First-principles data

| formula | case | method | remark | E_seg vs. slab center (negative favors segregation) [eV per La] |
|---|---|---|---|---|
| slab model of the orthorhombic Pca21 Hf0.5Zr0.5O2 (001) surface (free-standing, 6 cation layers) | polar axis c, Hf and Zr in alternate planes, 1×2 cell, with 2 × (OH⁻ added on the positive face and H⁺ added on the negative face), doped with 2 La for Hf and 1 O vacancy per 53 Å² cell, dopants in the outermost cation layer at the polarization's negative face | r²SCAN on r²SCAN+rVV10 geometries | the same calculation in r2SCAN+rVV10 missed its lab check; the doped film is only metastable with the dopants in the middle | -1.125 |